Calculated properties

[r²SCAN+rVV10] BaRhZn3(010) in Imma, No. 74: surface energy σ = 1.09 J m-2
[DFT (r2SCAN)] C15 ZrW2: bulk modulus B = 222 GPa
[r²SCAN+rVV10] NiIrCl6 in P-31c: shear elastic modulus = 16 GPa, Young's modulus E = 40 GPa
[DFT-PBEsol] V36CrRh17C18 in P-6m2, No. 187: magnetic moment per atom = 0.00 μB/atom
[rev-vdW-DF2] InSiS3 in P-31m, No. 162: mass density = 3.62 g cm⁻³, E_compound − E_competing phases = 5 meV/atom
[DFT (r2SCAN)] Sr23CaSn4O32(110) in Cmmm, No. 65: surface energy σ = 0.61 J m-2
[DFT (r2SCAN)] GdNi4B in P6/mmm, (11-22) surface: WF = 3.93 eV
[RPBE] Pd13Ge2 in P-1: ΔE_H (RPBE) = -0.50 eV
[DFT (r2SCAN)] Bi7Al16NbSe32 in I4, No. 79: formation energy from the elements = -0.85 eV atom⁻¹
[DFT (r2SCAN)] Ti4MoTe4(110) in I4/m, No. 87: WF = 3.72 eV
[hybrid DFT (HSE06)] Ti2GaC MAX phase in P6_3/mmc, No. 194: computed VBM–CBM gap = 0.00 eV
[DFT (r2SCAN)] Sc2GeTe in R-3m, (10-14) surface: surface energy σ = 0.67 J m-2
[DFT (r2SCAN)] Li2CaHfF8(110) in I-4, No. 82: surface energy σ = 0.65 J m-2
[hybrid DFT (HSE06)] Rb2AgVSe4 in Fddd: computed direct band gap = 2.09 eV
[DFT (r2SCAN)] UPt3 in Pm-3m: formation energy from the elements = -0.87 eV atom⁻¹
[DFT (r2SCAN)] Tb2Co2In in Cmmm, (111) surface: surface energy σ = 1.33 J m-2
[DFT (r2SCAN)] Ca2Cu3 in Cmce, (010) surface: OH adsorption energy using the regularized-restored SCAN (r²SCAN) functional = -2.54 eV, r2SCAN-calculated chlorine adsorption energy ΔE_Cl = -3.32 eV, r²SCAN adsorption energy difference ΔE_Cl − ΔE_OH = -0.782 eV
[r²SCAN+U] ScMoO3 in R-3: mean atomic volume = 11.9 A^3/atom
[DFT (r2SCAN)] Th3Rh7Be2 in Cmmm, No. 65: bulk modulus B = 157 GPa
[DFT (r2SCAN)] TmNbSi(001) in P4/nmm, No. 129: r2SCAN-calculated hydrogen adsorption energy ΔE_H = -0.56 eV, r2SCAN-calculated nitrogen adsorption energy ΔE_N = -1.60 eV, r2SCAN adsorption energy of H relative to that of N = 1.04 eV
[DFT (r2SCAN)] YCuO3 in Pnma: magnetic moment per atom = 0.00 μB/atom
[DFT (r2SCAN)] NaSrYWO6 in P2_1, No. 4: bulk modulus B = 119 GPa
[hybrid DFT (HSE06)] Ca2As2O7 in P-1: computed direct band gap = 5.47 eV
[DFT (r2SCAN)] Ag16Ta15WO48(10-11) in R-3, No. 148: surface energy σ = 1.05 J m-2